{"formula": "Y₂Ni₃RhP₄", "sg": "P4̄m2, tetragonal", "xc": "r2SCAN", "Rh magnetic moment [Bohr magnetons]": 0.16}
{"formula": "Ca₂TiWO₆", "sg": "P2₁/c, monoclinic", "xc": "r2SCAN+U", "elastic tensor component C44 [GPa]": 92.9, "elastic tensor component C55 [GPa]": 68.8, "elastic tensor component C66 [GPa]": 111, "elastic tensor component C15 [GPa]": 0.6, "elastic tensor component C25 [GPa]": -0.2, "elastic tensor component C35 [GPa]": 10.3}
{"formula": "Rh4ZnIn3", "sg": "P4/mmm", "xc": "r2SCAN", "reflectivity (450 nm) [%]": 49, "reflectivity (550 nm) [%]": 52, "reflectivity (633 nm) [%]": 53, "reflectivity (650 nm) [%]": 53}
{"formula": "AgBiCdF6", "sg": "P-6", "xc": "r2SCAN", "E_f [eV/atom]": -2.26}
{"formula": "La₂BiSb₄", "sg": "P4̄m2, tetragonal", "xc": "r2SCAN+rVV10", "mean Bader atomic volume of lanthanum [Å3]": 23.9, "mean Bader atomic volume of bismuth [Å3]": 37.4, "mean Bader atomic volume of antimony [Å3]": 35.4}
{"formula": "C₈H₈O₅", "sg": "P1̄, triclinic", "xc": "r2SCAN + SOC", "valence-band spin splitting [meV]": 0.00, "k-linear spin-splitting coefficient of the valence band [eV Å]": 0.00, "conduction band spin-splitting energy [meV]": 0.00, "spin-splitting coefficient α for conduction electrons [eV Å]": 0.00}
{"formula": "V₂Ir₃Al", "sg": "P4/mmm, tetragonal", "xc": "r2SCAN", "Al quadrupolar coupling magnitude [MHz]": 1.49, "highest nuclear quadrupole resonance frequency of aluminum [MHz]": 0.448}
{"formula": "Mg₄Rh₂Bi₅", "sg": "P2/m, monoclinic", "xc": "r2SCAN", "bulk elastic modulus [GPa]": 47}
{"formula": "C₁₀H₁₃N₅OS", "sg": "C2, monoclinic", "xc": "r2SCAN+rVV10", "m* of holes at 3° from the a-axis [mₑ]": 22, "b-axis hole effective mass [mₑ]": 27}
{"formula": "BaBi₂S₄", "sg": "P6̄, hexagonal", "xc": "r2SCAN+rVV10", "hole effective mass mh* in the (001) plane [mₑ]": 4.3, "hole mass parallel to the c-axis [mₑ]": 2.0}
{"formula": "InGaSe₃", "sg": "Cmc2₁, orthorhombic", "xc": "r2SCAN+rVV10 shifted to the HSE06 gap", "refractive index in the long-wavelength limit": 2.75, "ε_inf": 7.59, "refractive index n (λ = 589 nm)": 3.15, "long-wavelength refractive-index anisotropy": 0.103, "optical anisotropy Δn (589 nm)": 0.086, "threshold energy for direct absorption of 1 per micrometer [eV]": 2.02}
{"formula": "Bi3(TeO6)(BO3)", "sg": "P63", "xc": "r2SCAN + SOC", "valence-band spin splitting [meV]": 11, "conduction band spin-splitting energy [meV]": 160, "spin-splitting coefficient α for conduction electrons [eV Å]": 0.96}
{"formula": "C₈H₂ClIN₂S₂Se₂", "sg": "Pc, monoclinic", "xc": "r2SCAN+rVV10", "4p orbital population per Se atom (occupied states)": 3.7, "Se 4p-band center vs. VBM (occupied states) [eV]": -4.23, "3p orbital population per S atom (occupied states)": 3.8, "S 3p-band center vs. VBM (occupied states) [eV]": -4.98, "5p orbital population per I atom (occupied states)": 4.8, "I 5p-band center vs. VBM (occupied states) [eV]": -3.39}
{"formula": "C10H18CaCl2N2O4", "sg": "P21/c", "xc": "r2SCAN+rVV10", "elastic tensor component C44 [GPa]": 8.8, "elastic tensor component C55 [GPa]": 6.2, "elastic tensor component C66 [GPa]": 5.3, "elastic tensor component C15 [GPa]": 0.3, "elastic tensor component C25 [GPa]": -1.8, "elastic tensor component C35 [GPa]": 1.6}
{"formula": "K₂AgCdCl₅", "sg": "Cmc2₁, orthorhombic", "xc": "r2SCAN+rVV10", "E above hull [meV/atom]": 18, "E_coh per atom [eV/atom]": 3.09, "calculated density [g/cc]": 3.45}
{"formula": "Ba₆Ga₂I₃Br", "sg": "C2/m, monoclinic", "xc": "r2SCAN+rVV10", "electronic DOS at the Fermi energy [per eV per atom]": 0.39}